When Ti6LiZn2Sn3 (space group C2/m) is calculated with DFT (PBEsol), the avg. distance from Zn to its 12 NNs is 2.870 Å and the avg. distance from Li to its 12 NNs is 2.871 Å.